At the r2SCAN level, BaMgPdAl (space group R3m) shows a DOS within ~0.4 eV of EF of 0.676 states/eV per atom.